tetragonal WRu2Si (110) surface (P4/mmm), 4.0 Å thick by DFT-PBEsol -> work function 4.83 eV